DFT results

## bare Ru(0001), reaction RuCpEt(CO)2 → Ru(C5H5)Et(CO)* + CO* (RuCpEt(CO)2 = dicarbonyl(cyclopentadienyl)(ethyl)ruthenium), 1.01 nm² cell
r2SCAN+rVV10 results
remark: not checked against measurements
reaction energy (from the separated reactants to the adsorbed products, with the surface annealed): -3.89 eV

## the reaction Mo(C6H6)(CO)3* → Mo(C6H6)(CO)2* + CO* on Mo(110) precovered with 11.4 O per nm², 1.75 nm² cell
rev-vdW-DF2 results
remark: this method puts whole depositions too far uphill; the layer rearranges into a higher form than its reference, and a lower one may exist; the layer has a lower arrangement that the search missed
reaction energy (each species adsorbed separately): -1.08 eV